First-principles data

formula  system  experimental value  theory  ionization energy [eV]
15R-ZnS (11-20)  d_slab = 7.6 Å  ZnS (phase not stated): ionisation energy = 7.6 eV  DFT-LDA  6.19